First-principles data

Crystal; Symmetry; Case; Functional; Remark; Result
orthorhombic Ba3In2Sn3; Cmcm; -; PET-MAD-S 1.6 (machine-learned potential); -; bulk modulus 31 GPa
tetragonal GaAl4As4Sb; I-4m2; (100)-oriented surface, d_slab = 4.1 Å; hybrid DFT (HSE06); -; surface energy 0.58 J/m²
Ti4AlSiN2; P-6m2; -; r2SCAN+D3(BJ); -; formation energy -1.35 eV per atom
Mo3Ni; Pm-3n; -; optPBE-vdW; -; density of states within about 0.4 eV of the Fermi level 1.087 states/eV per atom
Au2In2SnBi; R3m; (11-20) surface, 9.3 Å film; hybrid DFT (HSE06); -; work function 4.21 eV
monoclinic lutetium orthovanadate; C2/c; -; DFT (r2SCAN); -; "lattice constant a 7.046 Å; lattice constant b 11.01 Å; lattice constant c 4.982 Å"
rhombohedral Ag2CuAl2; R3m; neutral vacant Ag site (next to 9 Ag and 3 Cu), supercell size: 35 atoms; hybrid DFT (HSE06); -; density of states within about 0.4 eV of the Fermi level 0.265 states/eV per atom
hexagonal Au2CuSn3; P6322; (11-20)-oriented surface, d_slab = 7.4 Å; HISS; doubtful: it includes the strain energy of another functional's geometry; surface energy 0.74 J/m²
monoclinic Ga2SSe2; Cm; neutral vacant S site, supercell size: 30 atoms; hybrid DFT (HSE06); -; calculated gap between filled and empty levels 0.693 eV
Cu2MoSe4; -; W substituting for Mo in a sheet, 1 in 4; rSCAN; -; electron affinity 4.37 eV
MnPdS2; R-3m; (11-20) surface, 9.3 Å film; hybrid DFT (HSE06); -; net magnetic moment 0.75 μB per atom
tetragonal NbNiAl2; P4/mmm; (110)-oriented surface, d_slab = 10.1 Å; WC; doubtful: it includes the strain energy of another functional's geometry; surface energy 1.94 J/m²